{"compound": "thermal ALD of TiSi2 on Si-terminated C54-TiSi2(111) from Ti(N(CH3)2)2Cl2, then SiH4", "system": "doses: 10 Pa for 2 s then 100 Pa for 10 s, with 5 s purges", "method": "a mean-field microkinetic model on r2SCAN+rVV10//rev-vdW-DF2 (worse than guessing on published processes)", "remark": "this model missed its lab check; growth from the precursor alone may be false; the model has no sink for the precursor's carbon, so any that stays limits growth; some by-products' volatility is assumed; saturation is unsure, as dense layers rebuild the surface; no growth of TiSi2, with solid SiC favoured; that may be false, as this functional puts deposition too far uphill", "net Si loading per cycle at T = 100 °C [atoms/nm²]": 0.00, "net Ti loading per cycle at T = 100 °C [atoms/nm²]": 0.00, "net Si loading per cycle at T = 200 °C [atoms/nm²]": 0.00, "net Ti loading per cycle at T = 200 °C [atoms/nm²]": 0.00}